First-principles data

Q: What does BEEF-vdW give for a neutral missing Ca atom (V$_{\mathrm{Ca}}$) (4-fold site) in BaCa$_2$Au$_2$ (Cmc2$_1$) (30-atom cell, μ$_i$ = μ$_i$(pure element)) (remark: doubtful: it includes the strain energy of another functional's geometry)?
A: The E$_{form}$ is 1.10 eV.